DFT results

| formula | space group | method | result |
|---|---|---|---|
| TlCuHgS2 | P2/c | r2SCAN+rVV10 | energy above the hull (EAH) 71 meV atom⁻¹; cohesive energy of the solid 2.92 eV/atom; theoretical density 7.35 g/cc; formation energy E_f calculated with spin–orbit coupling (SOC) -0.218 eV/atom |
| Cs5OBrCl2 | Immm | r2SCAN+rVV10 | energy above the hull (EAH) 62 meV atom⁻¹; cohesive energy of the solid 3.06 eV/atom; theoretical density 3.80 g/cc |